DFT results

[r2SCAN+rVV10] Sn2GeO6 [P4222]: formation energy from the elements = -1.73 eV atom⁻¹
[r²SCAN] alpha-manganese molybdate [C2/m]: formation energy from the elements = -2.14 eV atom⁻¹; vs expt.: formation enthalpy = -290.7 kcal/mol (298 K)
[r²SCAN] InGa3O6 [Cm]: formation energy from the elements = -1.93 eV atom⁻¹
[r²SCAN] InAuBaO4 [C2/c]: formation energy from the elements = -1.63 eV atom⁻¹
[r2SCAN+rVV10] TaGa2Cu2Se5 [P-3m1]: formation energy from the elements = -0.47 eV atom⁻¹
[r2SCAN+rVV10] MgCO3·5H2O [P-1]: formation energy from the elements = -1.34 eV atom⁻¹
[r²SCAN] ZrBeB [P63/mmc]: formation energy from the elements = -0.63 eV atom⁻¹
[r2SCAN+U+rVV10] NiBiY2O6 [P1]: formation energy from the elements = -2.55 eV atom⁻¹
[r²SCAN] ZnSrTe2 [I4/mcm]: formation energy from the elements = -1.17 eV atom⁻¹
[r²SCAN] La12Ni6Sn [Im-3]: formation energy from the elements = -0.32 eV atom⁻¹
[r²SCAN] Cu2NbHf [Pm]: formation energy from the elements = -0.09 eV atom⁻¹
[r²SCAN] YSr4CsAs4 [P2/m]: formation energy from the elements = -1.24 eV atom⁻¹
[r²SCAN] LaRh2Ga2 [P4/nmm]: formation energy from the elements = -0.89 eV atom⁻¹
[r²SCAN] Cr3SrSi [P21/m]: formation energy from the elements = -0.14 eV atom⁻¹
[r2SCAN+rVV10] Ga(CO3)F [P21/c]: formation energy from the elements = -1.94 eV atom⁻¹
[r2SCAN+U] FeCdBiSrO6 [P21]: formation energy from the elements = -1.74 eV atom⁻¹